At the PBEsol level, the (111) surface plane of Al₃Ag [#221] (9.3 Å film) shows a DOS near E_F (about ±0.2 eV) of 0.359 states/eV per atom.